Simulation summary

We ran r2SCAN+rVV10 on the reaction NH2(surface) + 1/2 F2(g) → F(surface) + 1/2 N2(g) + H2(g) on β-Si3N4(0001) with 6.0 NH2 per nm² and 6.0 NH per nm², after exchanging 0.7 NH2 per nm² for F (in-plane supercell area: 1.50 nm2) (remark: not checked against measurements) and found that its ΔE_r averaged over coverage from 0 to this value is -2.86 eV.
When polar orthorhombic (Pca21) HfO2 with Te on 12.5% of the cation sites (stress-free, one quasi-random Hf28Te4O64 cell, single domain, axis 1 the long one and 3 along the polarization as counted from fluorite) is calculated with DFT-LDA (remark: not checked against measurements; functionals disagree widely), the piezoelectric strain constant d33 is -1.2 pm/V and the effective thin-film piezoelectric constant d33,f, clamped in plane, along c is -2.64 pm/V.
We ran DFT (PBEsol) on rock salt GaN with Er on 33.3% of the cation sites (stress-free, one quasi-random Ga32Er16N48 cell) (remark: not checked against measurements) and found that its unit-cell edge length a is 4.517 Å.
We ran ωB97M-V//ωB97X-D3(BJ) on Cl loss from CFCl⁺ to give CF⁺ in the gas phase (remark: not checked against measurements) and found that its dissociation energy D_0 is 2.44 eV.
When Mo(CO)6 adsorbed on Si(100) (2×1) reconstructed surface with every dimer atom capped by one Cl (A = 1.18 nm², P = 10 Pa) is calculated with transition-state theory on HSE06-D3(BJ)//r2SCAN+rVV10 (remark: not checked against measurements), the log10(θ) at adsorption-desorption equilibrium for the intact molecule, 250 °C, reactions ignored is -9.6.
When Cl bound to the Ru vacancy in cubic ruthenium monoaluminide [Pm-3m] (Cl adjacent to 8 Al and 3 Ru, including the cost of creating the vacancy, HCl as Cl source with H2 as by-product, elemental reservoir for the removed Ru) is calculated with PBEsol on rescaled r2SCAN geometries (remark: not checked against measurements), the solution energy without ZPE correction is 3.59 eV and the ZPE-corrected solution energy (ZPE from r2SCAN) is 3.57 eV.
We ran HSE06 hybrid DFT on interstitial O2 in a-InGaZnO with In:Ga:Zn = 1:1:4 (at a site next to a void, relaxing in charge state 0 to triplet O2 with one O not bonded to any metal and the other bonded to Zn at 2.38 Å, Fermi level at the CBM, relative to O2 gas) (remark: a learned potential made the glass; not checked against measurements, and a related check on crystals missed; without dispersion; one site in one model) and found that its defect formation energy, q = 0 is 1.39 eV, its defect formation energy, q = -1 is 0.46 eV and its defect formation energy, q = -2 is -0.19 eV.
We ran transition-state theory on rev-vdW-DF2//r2SCAN+rVV10 on the reaction [C4H9S]* + MoO2Br2 → Br* + [C4H9S]MoO2Br* at a full inhibitor layer of butanethiol (bound by BuSH → C4H9S* + ½ H2; 5.6 per nm²), less one molecule per cell, on bare TiN(100) (1.78 nm² cell, gas at 10 Pa) (remark: not checked against measurements; a higher saddle may lie on the way; from a constrained structure, not a true saddle; in the adsorbed product the ligand only bridges to the surface; its electronic state is in doubt; other bonds change too; the product can fall back, so it assumes a further step that takes 1 s; the reference layer relaxed to a lower form; the top may be a constrained point on the way into the layer; with estimated vibrations) and found that its log10 of the net rate per site in s⁻¹ at 250 °C, for this reaction in the absence of competing ones is -4.8, its log10 of the net rate per site in s⁻¹ at 400 °C, for this reaction in the absence of competing ones is -4.1 and its log10 of the net rate per site in s⁻¹ at 550 °C, for this reaction in the absence of competing ones is -5.4.